Computed values

## AlN(0001), with three F for every four top Al atoms, surface Al atom (bonded to 3 N, and to N of the adsorbate; 1.7 Å below the adsorbate-free surface's top heavy atom) beside intact adsorbed HNMe2, coverage 1.00 per nm²
HSE06 ΔSCF on r2SCAN+rVV10 geometries results
remark: its lab check passed, but had no case like this; the slab has an unscreened polarization field; the slab's own field lowers the top's lines by roughly 0.55 eV against the substrate's; its calibration, in a metal, may not carry over; a bond of the surface opens
binding energy Eb of the aluminum 2p3/2 level with respect to the vacuum level of the surface without adsorbates (calibrated to one measured line): 80.16 eV

## hydroxyl-covered (0001) face of alpha-Al2O3 bearing 15.3 bridged OH groups per square nanometre, Al atom (bonded to 3 C, and to O of the surface) of intact adsorbed Al(iBu)3, coverage 0.73 × 10¹⁴ cm⁻²
r2SCAN ΔSCF on r2SCAN+rVV10 geometries results
remark: its lab check passed, but had no case like this; its calibration, in a metal, may not carry over
binding energy Eb of the aluminum 2p3/2 level with respect to the vacuum level of the surface without adsorbates (calibrated to one measured line): 76.67 eV